{"formula": "olivine-type Mg2SiS4", "sg": "No. 62", "xc": "r²SCAN", "ε_s": 9.0}
{"formula": "iridium triiodide", "sg": "No. 12", "xc": "r2SCAN+rVV10", "ε_s": 7.3}
{"formula": "KCuSe", "sg": "P63/mmc", "xc": "r2SCAN+rVV10", "ε_s": 9.1}
{"formula": "ZrCl4", "sg": "Cmmm", "xc": "r2SCAN+rVV10", "ε_s": 13.5}
{"formula": "Al(SCN)S", "sg": "P21/m", "xc": "LDA", "ε_s": 12.2}
{"formula": "KNaBe2F6", "sg": "No. 1", "xc": "r2SCAN+rVV10", "ε_s": 5.6}
{"formula": "NaHf2N3", "sg": "No. 71", "xc": "r²SCAN", "ε_s": 79.2}
{"formula": "NaLiBe2F6", "sg": "C2/c", "xc": "r2SCAN+rVV10", "ε_s": 5.5}